Computed values

When vanadium (V, which isn't a vacancy) on Si's site next to a vacancy of Si in 4H-SiC [P63mc] (4H polytype, charge -1, spin 1, on the hexagonal site of Si and the quasi-cubic site of Si, about Cs symmetry, nucleus: Si with 4 C at 1.83 to 1.90 Å, 3.7 Å from the atom with the most spin, mean of 2 alike) is calculated with r2SCAN on HSE06 geometries (remark: the isotropic part lacks core polarization), the ²⁹Si a_iso is 11.7 MHz and the anisotropic HF interaction constant b for ²⁹Si (defined by A∥ = a + 2b) is 0.07 MHz.